Computed values

crystal	space group	system	method	remark	result	experimental value
Ga2Al2N3P	Pm	O substituting for N (site 3 of 3), 1 in 12	LDA	-	substitutional energy -1.38 eV	-
trigonal In2ScAlO4	P-3m1	neutral In on the Sc site (In_{Sc}), 32-atom simulation cell, with respect to the elemental phases	r²SCAN	-	defect formation energy 5.48 eV	-
orthorhombic InGa2P2As(100) surface	Imm2	film thickness 8.1 Å	HSE06@PBE	-	VBM depth below vacuum 5.52 eV	-
orthorhombic PtSn4(001) surface	Ccce	film thickness 6.5 Å	GGA-PBE	-	near-Fermi-level density of states (DOS, window half-width ≈ 0.2 eV) 0.529 states/eV per atom	-
rhombohedral MnHfO3	R3c	neutral vacancy on the O sublattice (V_{O}), 40-atom simulation cell, with respect to the elemental phases	WC	doubtful: it includes the strain energy of another functional's geometry	defect formation energy 6.21 eV	-
α-titanium(0001) surface	P6_3/mmc	film thickness 13.8 Å	PET-OMat-S (machine-learned potential)	-	γ_surf 1.72 J/m^2	Ti (P63/mmc): mean surface energy 1.7 J/m²
A-type scandium(III) oxide(0001) surface	-	film thickness 11.1 Å	r²SCAN	-	γ_surf 0.64 J/m^2	-
gallium(III) phosphide(110) surface	-	film thickness 17.3 Å	PET-OMat-S (machine-learned potential)	-	γ_surf 0.74 J/m^2	surface energy 0.94 J/m² ((110) face, fracture energy, fracture experiments)
zinc-blende CdTe	F-43m	(110) surface, 9.3 Å film	GGA-PBE	-	VBM depth below vacuum 5.31 eV	ionisation energy 5.78 eV ((110) face, photothreshold)
orthorhombic Fe5Ni	Cmmm	-	GGA-PBE	-	frequency of the lowest Γ-point optical mode (negative values denote imaginary frequencies) 146.8 cm-1	-
trigonal MgZnO2(11-20) surface	P3m1	film thickness 4.9 Å	GGA-PBE	-	VBM depth below vacuum 5.69 eV	-
monoclinic Al7Ga2P3As6	Cm	-	PBE+D3	doubtful	effective mass of electrons 0.32 m₀	-